Simulation summary

Compound & Case & Functional & Remark & Cr 2p3/2 binding energy (referenced to the Fermi level, calibrated to one measured line) [eV] \\
\hline
bare Mo(110) & Cr atom (bonded to 6 C) of intact adsorbed Cr(CO)6, coverage 0.89 per nm² & r2SCAN ΔSCF on r2SCAN+rVV10 geometries & its lab check passed, but had no case like this; its calibration, in a metal, may not carry over; less sure for a transition metal in a compound & 574.32 \\